Simulation summary

[PBEsol ΔSCF on r2SCAN+rVV10 geometries] Si(100)-(2×1), with one OH and one H on each dimer, and every OH on the same side of the row, B atom (bonded to 3 Cl, and to O of the surface) of intact adsorbed BCl3, coverage 0.85 per nm² (remark: its lab check passed, but had no case like this; at best metastable, as a reacted form is lower): B 1s core-electron binding energy (CEBE) from the adsorbate-free substrate's vacuum level on a scale anchored to one measured line = 197.61 eV